DFT results

rhombohedral Bi3Se4 (space group R-3m, #166), Ca-on-Bi substitution (site 2 of 2), substitution level 1/12
functional: BEEF-vdW
density of states within about 0.4 eV of the Fermi level: 0.311 states/eV per atom

monoclinic Nb5W2Mo5 (space group C2/m, #12)
functional: HISS
density of states within about 0.4 eV of the Fermi level: 0.499 states/eV per atom

Co2Rh4Ni5 (space group P-1)
functional: GGA-PBEsol
density of states within about 0.4 eV of the Fermi level: 1.470 states/eV per atom
spin polarisation near the Fermi level: -20.58 %
largest spin moment on one atom: 1.775 μB
energy of mixing from Rh6Ni5 and Co6Ni5 in the P-1 structure: 18.69 meV/atom

rhombohedral ZrP (space group R3m, #160)
functional: r²SCAN+SOC
density of states within about 0.4 eV of the Fermi level: 0.264 states/eV per atom

SrAuZn2Ga (space group I4mm), neutral Ga interstitial, 25-atom cell
functional: optB88-vdW
density of states within about 0.4 eV of the Fermi level: 0.378 states/eV per atom

monoclinic Hf3Zr2CN4 (space group C2/m, #12), neutral N self-interstitial, 30-site supercell
functional: GGA-PBEsol
density of states within about 0.4 eV of the Fermi level: 0.293 states/eV per atom

trigonal Pt4Cu2Al9 (space group P3m1, #156), Hg-on-Al substitution (site 6 of 9), substitution level 1/27
functional: HSE
density of states within about 0.4 eV of the Fermi level: 0.163 states/eV per atom

rhombohedral Ir3S8 (space group R-3, #148), N-on-S substitution (3-fold site), substitution level 1/24
functional: LDA
density of states within about 0.4 eV of the Fermi level: 0.262 states/eV per atom

hexagonal BaHfAs2 (space group P6_3/mmc, #194), neutral Hf self-interstitial, 32-site supercell
functional: r²SCAN
density of states within about 0.4 eV of the Fermi level: 0.274 states/eV per atom

TiNb2Sn (space group P42/mmc)
functional: GGA-PBEsol
remark: doubtful: the average over energy may be far from the value at the Fermi level itself, and can even change the other way
density of states within about 0.4 eV of the Fermi level: 1.243 states/eV per atom

Zr5Si3 (space group P-31m), Ge substituting for Si, 1 in 18
functional: r²SCAN+SOC
density of states within about 0.4 eV of the Fermi level: 0.479 states/eV per atom

SrIrCuO5 (space group C2/c)
functional: r²SCAN
density of states within about 0.4 eV of the Fermi level: 0.527 states/eV per atom
spin polarisation near the Fermi level: 9.04 %
largest spin moment on one atom: 0.549 μB